1. SrCaZrTiO6 (space group I-4), -1% uniaxial strain along [100]: LDA total energy per atom referenced to zero strain 0.845 meV per atom, σ_uniaxial (tensile > 0) -2.232 GPa
2. ordered Sc0.5In0.5N (space group P4/mmm), -1.5% uniaxial strain along [001]: GGA-PBE total energy per atom referenced to zero strain 1.964 meV per atom, σ_uniaxial (tensile > 0) -3.353 GPa